Simulation summary

La2IrAgZn4 (Amm2, No. 38); r2SCAN; formation energy -0.42 eV per atom
BaPd2Sn2 (C2/m, No. 12); r2SCAN; formation energy -0.74 eV per atom
Rb2Sc3F11 (P2_1/m, No. 11); r2SCAN; formation energy -4.00 eV per atom
YCuSe2 (P-42_1m, No. 113); r2SCAN; formation energy -1.38 eV per atom
Sr3Pd4Ge4 (I-43m, No. 217); r2SCAN; formation energy -0.69 eV per atom
ZrRhIrIn (F-43m, No. 216); r2SCAN; formation energy -0.76 eV per atom
CeEuPt2Ge4 (Amm2, No. 38); r2SCAN; formation energy -0.90 eV per atom
Zr2NbBi (P4/mmm, No. 123); r2SCAN; formation energy -0.24 eV per atom
Cu3NiF6 (C2/m, No. 12); r2SCAN+U; formation energy -1.67 eV per atom
KIn3Cl6 (P2_1/c, No. 14); r2SCAN+rVV10; formation energy -1.45 eV per atom
Mn3C2 (Pnma, No. 62); r2SCAN; formation energy 0.02 eV per atom
Sr3Ag3Au2 (Cmcm); r2SCAN; formation energy -0.50 eV per atom